Computed values

crystal; system; method; remark; result
substitutional Ti on one Si site 1.9 Å below the Si-terminated PtSi(011) surface; lattice constants ordered b < a < c; rev-vdW-DF2; this method missed its lab check on pure metals; "substitution energy (Ti taken from solid Ti, Si returned to solid Si) 0.34 eV; segregation energy (from the like site 5.1 Å deep, negative if this site is favored) 0.07 eV"
W substituting for one Ti atom at a depth of 1.3 Å in Al-terminated Al₃Ti(110); -; r²SCAN+rVV10 on rescaled rev-vdW-DF2 geometries; the same calculation in rev-vdW-DF2 missed its lab check on pure metals; "substitution energy (W taken from solid W, Ti returned to solid Ti) 0.60 eV; segregation energy (from the like site 4.0 Å deep, negative if this site is favored) -0.08 eV"